DFT results

crystal & case & method & remark & NQCC C_Q for Ga-71 [MHz] \\
\hline
underdense amorphous InGaZnO$_{4}$ of density 4.75 g/cm³ & Ga atom (bonded to 4 O; 3.28 Å from the defect) at an O vacancy (charge +2; the missing O was bonded to 2 In and 1 Ga; nearest metals In at 2.1 Å, In at 2.3 Å, Ga at 2.7 Å, Ga at 3.3 Å and Ga at 3.9 Å) & HSE06 on r2SCAN geometries & such values missed their lab check; a learned potential made the glass & 10.8 \\